| Crystal | System | Theory | Remark | Result |
|---|---|---|---|---|
| the reaction Sc(Cp)* → Sc(cyclo[CCHCHCHCH])* + H* on Al/Sc-terminated Al3Sc(111) | - | harmonic transition-state theory on optB88-vdW//rev-vdW-DF2 | the same calculation in rev-vdW-DF2 missed its lab check on barriers | log10 of the forward rate constant in s⁻¹ at 200 °C 1.8; log10 of the forward rate constant in s⁻¹ at 300 °C 3.7; log10 of the forward rate constant in s⁻¹ at 400 °C 5.1; log10 of the reverse reaction rate per site in s⁻¹ at unit coverages and 300 °C 4.7 |
| F_O defect in a-In-Ga-Zn-O with a cation ratio of In:Ga:Zn = 2:1:2 | - | HSE06 hybrid DFT | a learned potential made the glass; not checked against measurements; some sites trap no further electrons; some of its traps are shallow in r2SCAN, and may ionise in a larger cell | site-to-site standard deviation of the +1/-1 thermodynamic transition level 0.29 eV |
| SiMe3(NMe2) adsorbed on Si(100)-(2×1), with one NH2 and one H on each dimer, and every NH2 on the same side of the row | non-dissociative adsorption, θ = 0.85 nm⁻² | r2SCAN+rVV10 | - | E_def,surf 0.01 eV; E(adsorbate in adsorbed geometry) − E(relaxed free adsorbate) 0.03 eV; ΔE_int of the deformed adsorbate and slab -0.58 eV; E_c^nl contribution to E_ads -0.38 eV |
| amorphous gallium-zinc oxide (1:1 Ga:Zn) | Ga atom (bonded to 4 O and 1 H; to 4 O without the defect; 1.83 Å from the defect) at an O vacancy holding one H (charge -1; as H on metal; the missing O was bonded to 3 Ga; nearest metals Ga at 1.8 Å, Ga at 1.9 Å, Ga at 2.3 Å, Zn at 3.1 Å and Zn at 3.2 Å) | HSE06 on r2SCAN geometries | such values missed their lab check; a learned potential made the glass; metals trap two of the electrons, and in HSE06 such forms are almost never as stable as charge +1; the sign means little, as η is near 1 | NQCC C_Q for Ga-71 -19.4 MHz |
| gaseous ZnEt(SiMe3) | name: ethyl(trimethylsilyl)zinc | ωB97M-V//ωB97X-D3(BJ) | - | C 2p AO contribution to the ionized MO (vertical ionization) 42 %; Si 3p AO contribution to the ionized MO (vertical ionization) 31 %; H 1s AO contribution to the ionized MO (vertical ionization) 10 %; Si 3s AO contribution to the ionized MO (vertical ionization) 5 %; C 2s AO contribution to the ionized MO (vertical ionization) 4 %; weight of the vertical-ionisation hole orbital outside the span of the occupied free-atom shells 7 % |
| gaseous Ru(CO)(NH3) | name: ammine(carbonyl)ruthenium | binary-encounter-Bethe (BEB) theory on Hartree-Fock orbitals with an ωB97M-V threshold | not checked against measurements; Hartree-Fock's electronic state may differ from DFT's | electron-impact ionisation rate coefficient for Maxwellian electrons at kT = 2 eV 1.2e-15 m³/s; electron-impact ionisation rate coefficient for Maxwellian electrons at kT = 3 eV 6.1e-15 m³/s; electron-impact ionisation rate coefficient for Maxwellian electrons at kT = 5 eV 2.7e-14 m³/s; electron-impact ionisation rate coefficient for Maxwellian electrons at kT = 10 eV 1.1e-13 m³/s |
| methylated a-SiO2 (SiOCH model) with 2.8 Si-CH3 and 1.4 OH per nm² | reaction OH* + pyrrole → NC4H4* + H2O, lateral cell area: 1.45 nm² | r2SCAN+rVV10 | not checked against measurements; one patch of a glass that a learned potential made; the slab may have a lower form | E(adsorbed products) − E(separated reactants) 0.01 eV; ΔE_rxn (separated reactants → separated products) 0.39 eV; gaseous product desorption energy 0.38 eV |
| amorphous indium-zinc oxide (1:1 In:Zn) | In atom (bonded to 5 O and 1 H; to 6 O without the defect; 1.98 Å from the defect) at an O vacancy holding two H (charge 0; as two H on metals; the missing O was bonded to 4 In; nearest metals In at 2.1 Å, In at 2.1 Å, In at 2.3 Å, In at 2.5 Å and In at 3.5 Å) | LAK on r2SCAN geometries | such values missed their lab check, which had only other elements; a learned potential made the glass; includes a lasting rearrangement of the glass | ¹¹⁵In quadrupolar coupling constant C_Q -174 MHz |